Simulation summary

| Compound | Symmetry | System | Method | Remark | Result |
|---|---|---|---|---|---|
| bare Cu(111) | - | band of the symmetric Cu-N stretch of NH bonded to C and two Cu (one mode per cell) at the reacting site after the step aniline → NHPh* + H* (aniline dissociates at a bond to H), 0.9 nm² cell | PBEsol | not checked against measurements; the product may have lower forms | infrared intensity (per cell, field normal to the surface) 4.6 km/mol |
| surface-chlorinated α-Al2O3(0001) with terminal Cl and bridging OH coverages of 5.1 and 5.1 nm⁻², respectively | - | etch step *AlCl + *OH + HF(g) + HF(g) → *AlCl-F + HF(g) + H2O(g) (HF turning OH into H2O, with a second HF as the proton's relay), computational cell spanning 1.37 nm² in the surface plane | HSE06-D3(BJ)//r2SCAN+rVV10 | not checked against measurements; includes a rearrangement after desorption; the product is barely a minimum | desorption energy of both gaseous products -0.63 eV |
| Mo substituting for Rh at the Σ3 (112)[1-10] symmetric tilt grain boundary in CsCl-type RhAl | - | one solute atom per 0.87 nm² | RPBE | not checked against measurements | Rice-Wang change in the work of separation per solute atom (negative if embrittling) (solute left where the cleavage finds it) 1.09 eV |
| gas-phase dissociative ionization e⁻ + c-C3F6O → C3F5O⁺ (SMILES FC(F)(F)[C]1OC1(F)F) (rearranged) + F + 2 e⁻ | - | parent molecule: hexafluoropropylene oxide | ωB97M-V//ωB97X-D3(BJ) | - | thermochemical threshold energy at 0 K 13.40 eV |
| bcc W(110)/C/bcc W(110) junction with 7 C atoms per nm² | - | bottom layer named first, in-plane close-packed directions parallel | r²SCAN | this method missed its lab check; an idealized interface | work of separation (at the weakest cut) 5.38 J/m² |
| Mo substituting for Si at the metastable form of the coincidence interface of tetragonal MoSi2(110) with O-terminated α-quartz SiO2(0001) | - | one antisite atom per 1.59 nm², matched at 9:7 surface cells, rotated by 19°, SiO2 strained by 4.4% and 4% | RPBE | not checked against measurements; an idealized interface, with no sites tried inside the SiO2; the partner has distorted; the clean interface may be only metastable | segregation energy from a substitutional site in bulk MoSi2 (negative if bound) (most stable site) -2.98 eV |
| HfO2 (polar orthorhombic Pca2₁) doped with Cd on 3.12% of the cation sublattice and charge-balanced by vacancies on 1.56% of O sites | - | zero pressure, single Hf31CdO63 SQS realization, lowest switching path found with all atoms free to move independently, 32 f.u. | r2SCAN+rVV10 | - | volume per cation site (at the transition state) 32.99 Å³; theoretical band gap (at the transition state) 3.7 eV |
| Bi at the fcc Al Σ9 (221)[1-10] symmetric tilt GB | - | 1 solute atom per 0.96 nm² | PBEsol | only its sign in r2SCAN was checked against measurements | Rice-Wang change in the work of separation per solute atom (negative if embrittling) (solute at its most stable site on either fracture surface) -1.40 eV |
| MoF6 on Si-terminated hexagonal MoSi2(10-11) | - | - | RPBE//rev-vdW-DF2 | the same calculation in rev-vdW-DF2 missed its lab check; the surface itself rearranges | adsorption energy (negative if bound) -0.95 eV; formation energy (against Mo(s), HF(g) and H2(g)) -2.08 eV |
| F on O's site in amorphous InGaZnO4 (cooled at 3 K/ps) | - | charge +1, as a fluoride ion, with F bonded to Ga at 1.93 Å, Zn at 2.10 Å, In at 2.26 Å | r²SCAN | a learned potential made the glass | highest harmonic wavenumber of the defect's atoms, with the host held 385 cm-1; Bader charge of that F -0.79 e |
| YF3(010) facet | - | reaction Y* + 3 F* + 3 HCl(g) → Y vacancy + YCl3(g) + 3 HF(g) at a top Y atom (originally bonded to 8 F), simulation cell with a 1.66 nm² cross-section parallel to the surface | HSE06-D3(BJ)//r2SCAN+rVV10 | r2SCAN+rVV10 missed its lab check on which materials etch | overall reaction energy per atom removed 5.91 eV |
| LuSi | Cmcm, #63 | - | PBEsol + Boltzmann transport | the same calculation in r2SCAN missed its lab check | phonon-limited resistivity at 295 K (along a) 48.6 μΩ cm; phonon-limited resistivity at 295 K (along b) 29.5 μΩ cm; phonon-limited resistivity at 295 K (along c) 9.14 μΩ cm; phonon-limited resistivity at 295 K (averaged over directions) 18.3 μΩ cm |
| an isolated pair of neutral Ne and Zr atoms | - | lowest electronic state found, head-on collision, by centre-of-mass energy | scalar-relativistic MP2 | not checked against measurements | distance of closest approach (at 3000 eV) 0.3052 Å |
| wurtzite Al0.75Sc0.25N with Zn on 4.17% of the cation sites and Si on 4.17% of the cation sites | - | stress-free, one quasi-random Al32Sc12Si2Zn2N48 cell, single domain | LDA | not checked against measurements | piezoelectric constant e33 2.44 C/m²; piezoelectric constant e31 -0.77 C/m²; piezoelectric constant e15 -0.31 C/m²; piezoelectric constant e31,f of a clamped film -2.18 C/m² |
| CdS | P6_3mc, #186 | shear displacement of 1/3[-12-10] across the (10-10) slip plane, slip between atomic layers 2.32 Å apart, 3% compression along the plane normal, energies as enthalpies at fixed normal stress | r²SCAN | - | slip vector length 4.164 Å |
| AB-type thermal ALD of Mo on Mo(110) (A = MoI4, B = 1,3-cyclohexadiene) | - | doses: 10 Pa for 2 s then 100 Pa for 10 s, with 5 s purges, chd: 1,3-cyclohexadiene | a mean-field microkinetic model on r2SCAN+rVV10//rev-vdW-DF2 (worse than guessing on published processes) | this model missed its lab check; no growth of Mo; that may be false, as this functional puts deposition too far uphill | net Mo growth per cycle (100 °C) 0.00 atoms/nm²; net Mo growth per cycle (200 °C) 0.00 atoms/nm²; net Mo growth per cycle (300 °C) 0.017 atoms/nm² |
| Hf0.5Zr0.5O2 on SiO2/Si(001) | - | O atom (bonded to 1 Si at 1.60 Å and 1 Hf at 1.99 Å with an angle of 131°; 1.7 Å into the amorphous SiO2 from the SiO2/Hf0.5Zr0.5O2 interface nearest the channel's lower face) in a stack | PBEsol ΔSCF on HSE06 geometries | atoms' shifts narrowly missed their lab check; one small model of the interface | core-level O 1s binding-energy shift (relative to the mean line inside the amorphous SiO2 on the channel's upper face) -1.39 eV; initial-state part of the O 1s shift (relative to the mean line inside the amorphous SiO2 on the channel's upper face) -0.78 eV; final-state (screening) part of the O 1s shift (relative to the mean line inside the amorphous SiO2 on the channel's upper face) -0.61 eV |
| gaseous (cyclopentadienyl)tris(dimethylamido)titanium (TiCp(NMe2)3) | - | C atom (bonded to H, 2 C and Ti; one of 5 alike), isolated molecular species | r2SCAN on r2SCAN+rVV10 geometries | - | Bader charge of C (ground state) -0.21 e; Bader charge of C (with the core hole, counting its charge) -1.30 e; range of the initial-state C 1s shifts over the like atoms (highest less lowest) 0.07 eV |
| wurtzite GaN doped with 8.33% La on the cation sites | - | film orientation (0001), +3% biaxial strain, single quasi-random Ga44La4N48 supercell, mono-domain | r2SCAN+rVV10 | - | clamped-ion piezoelectric constant e33 -0.79 C/m²; internal-strain part of the piezoelectric constant e33 2.08 C/m²; clamped-ion elastic constant C33 379 GPa |
| reaction Co(acac)* → Co(CH3C(O)CHC(CH2)O)* + H* on Si-terminated CoSi2(111) | - | acac: acetylacetonate | RPBE//rev-vdW-DF2 | this method puts whole depositions too far uphill | reaction energy (each species adsorbed separately) -0.09 eV |
| the gas-phase dissociative electron attachment e⁻ + ScCp → Sc + Cp⁻ | - | - | B2GP-PLYP-D3(BJ)//ωB97X-D3(BJ) | not checked against measurements | thermochemical threshold energy at 0 K 1.70 eV |
| gaseous GaCl2(NEt2)⁺ | - | doublet, cation of: dichloro(diethylamido)gallium | ωB97X-D3(BJ) | - | Ga-Cl distance (center to ligand) 2.080 Å; Ga-N distance 1.954 Å; Cl-Ga-Cl angle 133 degrees; smallest Cl-Ga-N angle 113 degrees; largest Cl-Ga-N angle 114 degrees |
| amorphous Al3O3N | - | reaction Al-N + H2O → Al-OH + H-N of one molecule with one Al-N bond, at one 1.87 Å bond picked for a low transition state, with the attacked Al bonded to 2 O and 2 N, and the leaving N to 4 Al at angles of 82°, 110° and 156° to the bond | r2SCAN+rVV10 | barely checked against measurements; a learned potential made the glass; other bonds change too; probably about 0.2 eV too low, to judge by coupled cluster on molecules; the search is unsure in glasses with a metal | activation barrier (from the molecule's lowest state beside the bond) 0.47 eV |
| Ga(NMe2)3 adsorbed on hydroxylated wurtzite ZnO(10-10), with 3.0 terminal OH, 3.0 bridging OH and 3.0 H2O per nm² | - | molecular adsorption, coverage 0.75 nm⁻² | RPBE-D3//r2SCAN+rVV10 | not checked against measurements; counts from the monomer, though the vapour can be largely dimers; at best metastable, as a reacted form is lower in r2SCAN+rVV10; a bond of the surface opens | adsorption energy (negative if bound) -1.57 eV |